Simulation summary

Calculations on In2 Ir1 Mg4 Pd1 [No. 187] with MACE-MPA-0 (machine-learned potential) (remark: without LO-TO splitting) yield a highest Γ-point phonon frequency of 287 cm^-1.
With BEEF-vdW, we obtain for Cs2 La1 O6 Ru1 [No. 225] (remark: without LO-TO splitting) a highest Γ-point phonon frequency of 685 cm^-1.
Calculations on Al1 In1 Ni2 Ta2 [No. 115] with DFT (PBEsol) (remark: without LO-TO splitting) yield a highest Γ-point phonon frequency of 322 cm^-1.
Calculations on CsCN [Pmmn] with DFT (LDA) (remark: without LO-TO splitting) yield a highest Γ-point phonon frequency of 2116 cm^-1.